Calculated properties

r2SCAN+rVV10 run on SrIn2Se2S2 [Cccm, #66], 300 K finished: phonon frequency below which 50% of the heat is carried for a grain size of 100 nm = 43 1/cm, phonon frequency below which 90% of the heat is carried for a grain size of 100 nm = 115 1/cm